We ran DFT-LDA on KTlS in P21/m and found that its computed energy gap is 1.4 eV.
We ran HSE12s+SOC on Hf2ZrS4Te2 in C2/m and found that its computed energy gap is 0.4 eV.
When the (110) facet of Zr2Sn in I4/mmm (13.1 Å thick) is calculated with GAM, the computed energy gap is 0.0 eV.
We ran GW (G₀W₀@r2SCAN) on ordered Hf0.25Ti2.75N4 in Pm and found that its computed energy gap is 1.0 eV.